Ag1 Sb2 Sn1 (space group No. 99)
functional: HSE06
lowest zone-centre optic mode frequency (negative when imaginary): 22.42 cm⁻¹

Pd1 Sb1 Sr1 (space group No. 187)
functional: r2SCAN
lowest zone-centre optic mode frequency (negative when imaginary): 88.90 cm⁻¹

C4 Nb1 Si2 Ta1 (space group No. 156)
functional: PET-OMAD-S (machine-learned potential)
lowest zone-centre optic mode frequency (negative when imaginary): 63.34 cm⁻¹

Al1 Ga3 Sc2 Zn4 (space group No. 21)
functional: r2SCAN
lowest zone-centre optic mode frequency (negative when imaginary): 28.39 cm⁻¹

N4 Ti4 Zr1 (space group No. 87), -3% biaxial strain in the (001) plane
functional: r2SCAN
lowest zone-centre optic mode frequency (negative when imaginary): 200.1 cm⁻¹

Ag1 La1 O1 (space group No. 129)
functional: PBEsol
lowest zone-centre optic mode frequency (negative when imaginary): 44.36 cm⁻¹

Mg2 S4 Se1 Zn3 (space group No. 160)
functional: HSE06
lowest zone-centre optic mode frequency (negative when imaginary): 37.22 cm⁻¹

dicobalt nitride (Co2N) (space group No. 58)
functional: PBEsol
lowest zone-centre optic mode frequency (negative when imaginary): 110.0 cm⁻¹